HSE06 predicts that near-interface H interstitial in the o-HfO₂(100)/a-Al₂O₃ stack (host a-Al₂O₃, depth from interface 1: 3.5 Å, bonded neighbors: 1 O at q = +1, 2 Al at q = -1) (remark: one site in one model; shallow levels aren't counted; its depth differs with its charge) has a thermodynamically stable charge state at EF = E_VBM of orthorhombic HfO₂ of 1 e and a favored charge state at EF = EC of orthorhombic HfO₂ of -1 e.
HISS predicts that V_O + H near the interface of o-HfO₂(100) on amorphous SiO₂ (at a depth of 0.3 Å in orthorhombic HfO₂, measured from interface 1) (remark: one site in one model; shallow levels aren't counted; the passivant doesn't stay bonded at the defect; includes a wider rearrangement of the stack; its depth differs with its charge) has a thermodynamically stable charge state at EF = E_VBM of orthorhombic HfO₂ of 3 e and a favored charge state at EF = EC of orthorhombic HfO₂ of -1 e.